Al₂₇Cu₂Ni₁₆ (space group R3m), far pair | mBEEF (remark: doubtful: it includes the strain energy of another functional's geometry) | interaction energy of the pair (negative for attraction) -0.005 eV